Simulation summary

* Si(110), with one H on each top Si atom, then modified (added HF: 0.8 per nm²), recoil ejection of F from the surface, kick along the outward normal to the F atom, which has 1 F-Si bond to the surface and is outermost, 1.25 nm² cell at 0 K, one trajectory after a recoil of 7.243 eV: r2SCAN molecular dynamics gain in potential energy (at 6.53 fs) 1.52 eV, gain in potential energy (at 14.21 fs) 3.19 eV, gain in potential energy (at 23.13 fs) 4.32 eV, gain in potential energy (at 33.63 fs) 5.07 eV, gain in potential energy (at 45.63 fs) 5.62 eV, gain in potential energy (at 60.63 fs) 5.95 eV